MgHfTa₂O₈ in C2, #5, -0.5% [001] uniaxial strain by DFT-PBE → volume 11.2 Å³ per atom